formula, case, method, remark, result
isolated HfO₂(111) slab of 5 cation planes built from the cubic P-43m phase, clean slab with symmetry constraints, one-shot HSE06 on r²SCAN+rVV10 orbitals and geometries, not checked against measurements; keeps its phase only while its symmetry is held, surface formation energy (mean of both faces) 1.12 J m-2; ΔE vs. bulk monoclinic (P21/c) 496.3 meV per cation
unsupported (010) nanosheet comprising 6 cationic layers of m-Hf₀.₅Zr₀.₅O₂ (P21/c), "interleaved Hf and Zr planes, each face modified by 2 replacement(s) of one O with 2 F per 27 Å² cell", LDA on r²SCAN+rVV10 geometries, not checked against measurements, "surface formation energy (mean of both faces, relative to the crystal and free HF and H2O at 0 K) -1.13 J m-2; formation energy relative to bulk monoclinic P21/c and gas-phase HF and H₂O at 0 K -313.5 meV per cation; reaction energy ΔE_r of the pristine film with HF, releasing H₂O, per O replaced by 2 F (negative if favourable) -2.306 eV; vacuum-level difference ΔE_vac between the two sides (absolute value) 0.00 eV"
"free-standing ZrO₂ slab (parent phase: polar orthorhombic Pca21, orientation: (011), cation layers: 12)", "polarization along c, per 38 Å² cell: 3 H₂O on each side, 1 H⁺ removed from the positive side and added to the negative side", r²SCAN on r²SCAN+rVV10 geometries, not checked against measurements, "surface formation energy (mean of both faces, relative to the crystal and free H2O at 0 K) -0.13 J m-2; energy with respect to the bulk monoclinic (P21/c) phase and isolated H₂O at 0 K 24.7 meV per cation; parent-crystal ΔE vs. bulk monoclinic (P21/c) 50.0 meV per cation"